Computed values

With one-shot HSE06 on r2SCAN+rVV10 orbitals and geometries, we obtain for a polar o-phase (Pca21) HfO2 (101) film with 8 layers of metal ions and vacuum on both sides (P ∥ c, 3 H2O(ads) per face and 1 H⁺ transferred (+ face → − face) per 36 Å² cell) (remark: not checked against measurements) a surface energy (mean of both faces, relative to the crystal and free H2O at 0 K) of -0.07 J/m², an energy relative to the bulk monoclinic (P21/c) phase and free H2O at 0 K of 53.2 meV per cation, an energy of the crystal that it was cut from relative to the bulk monoclinic (P21/c) phase of 71.9 meV per cation and an energy change from the bare film (per cell, taking up H2O, negative if favorable) of -9.073 eV.